Computed values

| crystal | symmetry | system | functional | remark | result |
|---|---|---|---|---|---|
| SnGe | #164 | external pressure of 1 GPa | optB88-vdW | - | density of states within about 0.2 eV of the Fermi level 0.226 states/eV per atom; mean Fermi velocity 4.120 10⁵ m/s |
| Mo3Cu | Pm-3n | - | mBEEF | doubtful: the average over energy may be far from the value at the Fermi level itself, and can even change the other way | density of states within about 0.2 eV of the Fermi level 0.696 states/eV per atom |